DFT results

[r2SCAN] intermetallic Sc4Ir3 [R-3m], point defect La_Sc (7-fold site), on 1 of 16 sublattice sites: lattice parameter a = 4.562 angstrom, length of lattice vector c = 22.14 angstrom, mean distance between the dopant and its 7 nearest neighbours = 2.888 angstrom, relative change in volume per atom = 2.187 %
[PBEsol] K3NbO2SeS [Cm]: harmonic average of the effective mass of holes over crystal directions = 1.793 m0, Voigt–Reuss–Hill shear modulus = 8.39 GPa, E_VRH = 21.27 GPa, highest Γ-point phonon frequency of the simulation cell = 825.3 1/cm, Poisson's ratio from the Hill-averaged bulk and shear moduli = 0.268, v_L (polycrystal) = 3.168 km/s